- InGaZnO₄ quenched into the amorphous state at 270 K ps⁻¹, Ga atom (bonded to 4 O at 1.81 to 1.88 Å), undefected host, quenched structure no. 6: LAK on r²SCAN geometries (remark: such values missed their lab check; a learned potential made the glass) ⁷¹Ga quadrupole coupling C_Q (eQV_zz/h) 14.3 MHz
- amorphous Ga2O3, Ga atom (bonded to 5 O at 1.86 to 2.03 Å), defect-free, quenched sample 4: DFT (r2SCAN) (remark: such values missed their lab check; a learned potential made the glass) ⁷¹Ga quadrupole coupling C_Q (eQV_zz/h) 11.5 MHz, asymmetry parameter of the nuclear quadrupole interaction 0.87